DFT results

In-Zn-O in the amorphous phase (In:Zn at. ratio 1:2), Zn atom (bonded to 4 O at 1.95 to 2.11 Å), quenched structure 1, no defects; LAK on r2SCAN geometries (remark: such values missed their lab check; a learned potential made the glass); ⁶⁷Zn quadrupole coupling C_Q (eQV_zz/h) 22.3 MHz
gas-phase reaction HfCl4 + Si(NH2)4 → Hf(NHSi(NH2)3)Cl3 + HCl, second reactant: a molecular model of an amino group; surface modeled: silicon nitride; ωB97M-V//ωB97X-D3(BJ) (remark: not checked against measurements; the pair has a much lower bound form, so the molecule may stay on the site instead; the new group bends back onto the metal, which a surface may not allow); ΔH_rxn at 298 K -8.8 kJ mol⁻¹; Gibbs free energy change for the reaction at 100 °C and 1 bar -3.7 kJ mol⁻¹; Gibbs free energy change for the reaction at 200 °C and 1 bar -1.7 kJ mol⁻¹; Gibbs free energy change for the reaction at 300 °C and 1 bar 0.3 kJ mol⁻¹; Gibbs free energy change for the reaction at 400 °C and 1 bar 2.4 kJ mol⁻¹
second transition state in the aqueous cleavage of the Si-Si bond of SiH(OH)-Si on an edge of a ten-atom cage cut from silicon and capped with H, as on a (100) face (a cluster model of silicon) by OH⁻, 3 further explicit waters, etchant at 1 mol/L, associative path; at this point: Si-Si breaks; ωB97M-V/SMD//B3LYP-D4; Wiberg index of the scissile Si–Si bond to the leaving group 0.75; IAO atomic charge at the Si centre 0.94 e; IAO-derived partial atomic charge on the Si being displaced -0.13 e
wurtzite gallium nitride, Ru on the Ga site; DD-RSH-CAM (remark: a lower state may be missing; a charge may not be stable); photoluminescence linewidth at room temperature for recombination of a valence-band hole with the defect in charge state 0 0.55 eV
W solute at the (11-24)[1-100] symmetrical tilt grain boundary in hcp Ru, one Ru atom replaced by solute per 0.65 nm² of GB, 1.8 Å from the boundary plane; r2SCAN (remark: this method missed its lab check); dopant or impurity segregation energy, bulk Ru substitutional site as zero (negative if trapped) -0.10 eV
a shorted capacitor of wurtzite AlN (0001) between Co-ended CoSi2(001) electrodes, 8 cation planes thick, fluorite-type CoSi2 strained to fit the film, abrupt single-domain model; LDA on r2SCAN+rVV10 geometries (remark: not checked against measurements; an electrode reconstructed); internal electric field along the film normal (positive along the polarization) -7.4 MV/cm
the reaction MoF2* + H* → MoF* + HF* on Si-terminated Mo3Si(110); r2SCAN+rVV10//rev-vdW-DF2 (remark: this method puts whole depositions too far uphill); reaction energy at infinite separation of the adsorbed species 0.57 eV
bare Cu(111) slab, reaction Si2Cl6 → Si(SiCl3)Cl2* + Cl* at a full inhibitor layer of butanethiol (bound by BuSH → C4H9S* + ½ H2; 6.1 per nm²), less one molecule per cell,, 1.48 nm² of surface per supercell; optB88-vdW//r2SCAN+rVV10 (remark: not checked against measurements; a product has no bond to the surface, and might desorb); ΔE, separated reactants → adsorbed products 0.10 eV
Σ5 (001) twist grain boundary in fcc Ag; PBEsol (remark: not checked against measurements); separation energy 1.68 J/m2
dissociative electron ionisation of an isolated AlCl(SH) molecule into AlCl⁺, neutral SH and 2 outgoing electrons; r2SCAN-D4//ωB97X-D3(BJ) (remark: not checked against measurements); minimum energy thermochemically required for the reaction at 0 K 11.27 eV
single Co atom on suspended single-layer 1T-SnS2 with one V_S in the top face, at the global minimum of the potential energy surface; r2SCAN+rVV10; vertical displacement from the sheet midplane, upward positive -0.81 Å; Bader partial charge of cobalt 0.28 e; Hirshfeld magnetic moment of Co 0.88 μB; total spin magnetic moment 1 μB; minimum Co–S separation 2.27 Å; minimum Co–Sn separation 2.41 Å
the transition state of the gas-phase protolysis Ir(CH2CHCH2)(CO)3 + HCOOH → Ir(HCOO)(CO)3 + CH3CHCH2, singlet path; ωB97X-D3(BJ); length of the breaking Ir–C bond 2.23 Å; bond order (Mayer) of the Ir–C bond undergoing cleavage 0.68; length of the breaking H–O bond 1.36 Å; bond order (Mayer) of the H–O bond undergoing cleavage 0.33; incipient Ir–O bond distance 2.41 Å; MBO(Ir···O) for the bond being formed 0.18
polar orthorhombic (Pca2_1) Hf0.5Zr0.5O2, Ge on 6.25% of cation sites, uncompensated O vacancies on 1.56% of O sites, unstressed, disorder represented by a single Hf15Zr15Ge2O63 quasirandom cell; r2SCAN+rVV10; effective coordination number of Ge 4.1; mean bond length at Ge sites 1.952 Å; effective coordination number of Hf 6.6; mean bond length at Hf sites 2.125 Å; effective coordination number of Zr 6.5; mean bond length at Zr sites 2.137 Å
wurtzite GaN containing 20.8 at.% scandium relative to total cations, fully relaxed, one Ga38Sc10N48 SQS, lowest unconstrained polarization switching pathway found for 48 f.u.; r2SCAN+rVV10 (remark: not checked against measurements); polarization switching barrier 98.1 meV per formula unit
a-InGaZnO (In:Ga:Zn = 2:1:1), O atom (bonded to 2 In, 1 Ga and 1 Zn; to 1 In, 1 Ga and 1 Zn without the defect; 2.95 Å from the defect) at an O vacancy holding one H (charge -1; as H on metal; the missing O was bonded to 1 In, 1 Ga and 2 Zn; nearest metals In at 1.8 Å, Zn at 2.0 Å, Zn at 2.3 Å, Ga at 2.7 Å and Ga at 3.5 Å); r2SCAN (remark: not checked against measurements; a learned potential made the glass; it may ionize in a larger cell; metals trap two of the electrons, and in HSE06 such forms are almost never as stable as charge +1; without the cell's charged background, about 0.2 eV higher per unit of positive charge; with the core hole its sign may differ); O 1s BE shift (initial state only) vs. mean O BE of the defect-free film -0.03 eV; initial-state O 1s core-level shift (CLS) from the same atom's binding energy in the pristine structure 0.10 eV
gaseous TiClBr⁺, doublet, cation of: bromochlorotitanium; ωB97X-D3(BJ); mode 1 harmonic frequency (3 modes sorted low to high) 73 cm-1; mode 2 harmonic frequency (3 modes sorted low to high) 397 cm-1; mode 3 harmonic frequency (3 modes sorted low to high) 549 cm-1
gaseous GeHF3, name: trifluorogermane; binary-encounter-Bethe (BEB) theory on Hartree-Fock orbitals with an ωB97M-V threshold (remark: not checked against measurements); total ionization cross section at an incident electron energy of 15 eV 0.0354 Å²; total ionization cross section at an incident electron energy of 20 eV 0.509 Å²; total ionization cross section at an incident electron energy of 30 eV 2.28 Å²; total ionization cross section at an incident electron energy of 50 eV 4.25 Å²; total ionization cross section at an incident electron energy of 70 eV 5.09 Å²; total ionization cross section at an incident electron energy of 100 eV 5.49 Å²
Al_6 cluster on the clean Ta-terminated θ-TaN(0001) surface, lowest-energy structure found, unreacted with the surface; r2SCAN+rVV10 (remark: this method missed its lab check; a larger cell may hold a lower, longer shape; the program warned about an electronic state; the slab's magnetism may be an artefact); dissociation energy for loss of one atom as an isolated adatom 1.07 eV; E_4 + E_2 − EN (adsorbed clusters, N the total number of atoms) 1.89 eV
isolated slab with 8 metal-atom layers built from bulk ferroelectric Pca21 Hf0.5Zr0.5O2 in the (011) orientation, polar c axis, alternating Hf and Zr planes, 1×2 supercell, 3 F⁻ adsorbed on the positive surface and 3 O replaced by F on the negative surface per 75 Å² cell; r2SCAN+rVV10 (remark: not checked against measurements; the k-mesh can miss a band edge); electron affinity from the bulk CBM at the positive polar surface 2.57 eV; χ (bulk CBM, P⁻ surface) 2.58 eV
interstitial C at the asymmetric 61.9° grain boundary (1 -5 5)/(-7 -1 1) (Σ17) in bcc Mo, site ranked 61 of 64 from the most stable by a learned potential, 0.71 solute atoms per nm²; PBEsol (remark: not checked against measurements); energy of segregation from the most favorable bulk Mo site (negative for exothermic segregation) -0.07 eV
Ga-doped SiGe (F-43m, 2.2×10²⁰ cm⁻³, 0.926% of Ge sites substituted), ordered alloy, periodically repeated neutral dopants, lattice constants fixed at the undoped r2SCAN values, no SOC; LAK on r2SCAN geometries (remark: the same calculation in HSE06 missed its lab check); optical (conductivity) effective mass of holes 0.308 m_0; unscreened free-carrier plasma energy 0.985 eV
polar orthorhombic ZrO2 (space group Pca2₁), coherent (nucleation-free) switching with polar-spacer role reversal, (001) film, +2% biaxial strain; LDA (remark: not checked against measurements); Ps along c (ΔP/2) 50.3 μC/cm²
(2×1) reconstruction of clean Si(001), gain peak (mostly the symmetric Si-H stretch of SiH3 bonded to Si) in the infrared difference spectrum (after less before, reacting groups only, field normal to the surface, 20 cm-1 line width) of the step SiH4(g) → SiH3* + H* (at the two atoms of one dimer (bare Si and bare Si)), computational cell 2.4 nm² in area; r2SCAN+rVV10 (remark: the product may have lower forms); band position (harmonic approximation) 2195 cm-1
Lu-doped In2O3 (Ia-3, 6.25% of In sites substituted, 1.9×10²¹ cm⁻³), neutral dopants periodically arranged on sites of symmetry 2 with 6-fold oxygen coordination, undoped lattice constants from r2SCAN, SOC omitted; HSE06 on r2SCAN geometries (remark: not checked against measurements; another form is close in energy, and other methods may prefer it); doping shift ΔEv of the lowest-energy component of the split VB edge -0.096 eV; spectral weight of the lowest sublevel of the split valence band edge 10 %; doping-induced shift of the second-lowest sublevel of the split valence band edge -0.008 eV; spectral weight of the second-lowest sublevel of the split valence band edge 82 %
AlMe2Cl adsorbed on hydroxylated α-Al2O3(0001), with 5.1 terminal OH and 5.1 bridging OH per nm², undissociated, 0.73 molecules/nm²; ωB97M-V//r2SCAN+rVV10 (remark: not checked against measurements; counts from the monomer, though the vapour can be largely dimers); E_slab+ads − E_slab − E_ads,free -1.85 eV
Ru vacancy on CsCl-structured RuAl(100) with Al termination, lowest-energy termination, no surface reconstruction; r2SCAN (remark: this method missed its lab check on pure metals' adatoms; uses lower magnetic states in which it wasn't relaxed); migration barrier 2.56 eV; activation energy for diffusion (formation + migration), stoichiometric crystal at 300 °C 4.15 eV
[Hf(C3H2O4)(OH)4]²⁻ dianion in the aqueous phase, octahedral, singlet, ligand bound by 2 carboxyl O; ligand, in any protonation state: malonate; B3LYP-D4/C-PCM with 12 explicit outer waters; mean Hf–O_carboxyl distance 2.175 Å; average Hf–O distance to the hydroxo ligands 2.080 Å; number of H-bonds donated to outer-shell waters 2; number of hydrogen bonds accepted from outer-sphere water molecules 10
reaction CHCC* → CCC* + H* on Si-terminated ZrSi2(021) (axes c < a < b); harmonic transition-state theory on RPBE//rev-vdW-DF2; log10 k_fwd (s⁻¹) at 200 °C -1.3; log10 k_fwd (s⁻¹) at 300 °C 1.2; log10 k_fwd (s⁻¹) at 400 °C 3.0; log10 of the backward rate constant in site⁻¹ s⁻¹ at 300 °C and unit coverages 4.6
bare Pt(111), reaction MoCp2H2 → MoH(C5H5)2* + H* (MoCp2H2 = bis(cyclopentadienyl)dihydridomolybdenum), 1.07 nm² cell, gas at 10 Pa; transition-state theory on optB88-vdW//r2SCAN+rVV10 (remark: r2SCAN+rVV10 missed its lab check on sticking probabilities; its electronic state is in doubt; the adsorbed molecule has a nearly broken bond; with estimated vibrations); decadic logarithm of the rate coefficient in s⁻¹ for reaction out of the adsorbed state at 250 °C 6.0
amorphous InGaZnO4, O atom (bonded to 2 In, 1 Ga and 1 Zn; to 1 In, 1 Ga and 1 Zn without the defect; 2.54 Å from the defect) at interstitial H (charge -1; as H on metal; nearest metals Zn at 1.6 Å, Zn at 1.7 Å, In at 3.2 Å, In at 3.2 Å and Ga at 3.3 Å); LAK on r2SCAN geometries (remark: such values missed their lab check; a learned potential made the glass; usually not the lowest form at this charge); ¹⁷O quadrupolar coupling constant C_Q -2.21 MHz
(In, Nb) co-doped monoclinic ZrO2 (P21/c) with 3.12% In and 3.12% Nb on the cation sites, unstressed, disorder represented by a single Zr30InNbO64 quasirandom cell; r2SCAN+rVV10; average Bader charge of In 2.04 e; average Bader charge of Zr 2.68 e; average Bader charge of Nb 2.88 e; average Bader charge of O -1.33 e
dissociative (e,2e) ionization of gas-phase Mo(OH)2 to OH⁺ and neutral Mo(OH); ωB97M-V//ωB97X-D3(BJ) (remark: not checked against measurements); minimum energy thermochemically required for the reaction at 0 K 17.24 eV